DFT results

At the TASK level, oxygen vacancy (V_O) close to the interface between amorphous Al2O3 and amorphous InGa3Zn2O8 (1.9 Å into the amorphous Al2O3 from interface 1, at a site bonded to 2 Al + 1 Ga) (remark: one site in one model; a metastable level in HSE06; a nearby site is lower; a lower state of another sort isn't counted; a lower structure may be missing; the same calculation in HSE06 missed its lab check) shows a transition level above valence band of amorphous InGa3Zn2O8 (+2/+1) of 2.71 eV. According to DFT (r2SCAN), an O vacancy near the interface of amorphous HfO2 on amorphous InGa3Zn2O8 (0.7 Å into the amorphous InGa3Zn2O8 from interface 1, at a site bonded to 1 Ga + 1 Hf + 1 Zn) (remark: one site in one model; one charge is only metastable; a nearby site is lower; a lower state of another sort isn't counted; includes a wider rearrangement of the stack; not converged with the cell's size; a lower structure may be missing; the same calculation in HSE06 missed its lab check) has a transition level above valence band of amorphous InGa3Zn2O8 (+2/+1) of 2.78 eV.